r2SCAN on r2SCAN+rVV10 geometries gives the adsorbed product of the step O-H* + O-HfI3* → (O)2HfI2* + HI (earlier: HfI4 binds at O-H and loses I as HI) on am-SiO$_{2}$ with a surface OH concentration of 4.1 per nm² (0.69 nm⁻² coverage) (remark: one small patch, and a learned potential made the glass; the surface is metastable, as it has a lower form; the product may have lower forms) a ΔE$_{vac}$ relative to the adsorbate-free surface of 0.00 eV. r2SCAN on r2SCAN+rVV10 geometries gives intact adsorbed Al(NMe2)3 on am-Al$_{2}$O$_{3}$ with a surface OH concentration of 7.2 per nm² (0.90 nm⁻² coverage) (remark: one small patch, and a learned potential made the glass; the surface is metastable, as it has a lower form; at best metastable, as a reacted form is lower; a bond of the surface opens) a ΔE$_{vac}$ relative to the adsorbate-free surface of -0.35 eV.